When SrCa$_{3}$Cr$_{4}$O$_{8}$ (Pmm2) is calculated with derived from the RPA on the spins' coupling (on r²SCAN+U's orbitals), the RPA energy of the ferromagnetic state relative to the most stable antiparallel order is 245 meV per magnetic atom.
When NiFeNbO4F2 (Pm) is calculated with derived from the RPA on the spins' coupling (on r²SCAN+U's orbitals), the RPA energy of the ferromagnetic state relative to the most stable antiparallel order is 37 meV per magnetic atom.
We ran derived from the RPA on the spins' coupling (on r²SCAN+U's orbitals) on Ni$_{14}$O$_{13}$F$_{2}$ (P$\bar{3}$m1) and found that its RPA energy of the ferromagnetic state relative to the most stable antiparallel order is 106 meV per magnetic atom.
We ran derived from the RPA on the spins' coupling (on r²SCAN+U's orbitals) on Fe2(SO4)2(OH)2·7H2O (P1) and found that its RPA energy of the ferromagnetic state relative to the most stable antiparallel order is 41 meV per magnetic atom.
We ran derived from the RPA on the spins' coupling (on r²SCAN+U's orbitals) on In2VTe4 (P-3m1) (remark: too small to rank the orders) and found that its RPA energy of the ferromagnetic state relative to the most stable antiparallel order is 0.0 meV per magnetic atom.
When Tb$_{2}$CuO$_{4}$ (Cmce) is calculated with derived from the RPA on the spins' coupling (on r²SCAN+U's orbitals), the RPA energy of the ferromagnetic state relative to the most stable antiparallel order is 184 meV per magnetic atom.
When Na$_{2}$Li$_{2}$Mn$_{2}$P$_{2}$S (I4mm) is calculated with derived from the RPA on the spins' coupling (on r²SCAN+U's orbitals), the RPA energy of the ferromagnetic state relative to the most stable antiparallel order is 471 meV per magnetic atom.